Computed values

## rocksalt barium telluride
PBE results
density: 4.939 g/cm³
mean distance to the nearest neighbour: 3.545 Å
lattice constant a: 7.089 Å
mean distance from the Ba site to its 6 nearest neighbours: 3.545 Å
measured: density 5.13 g/cm³ (298 K), a = 7 Å (cF8)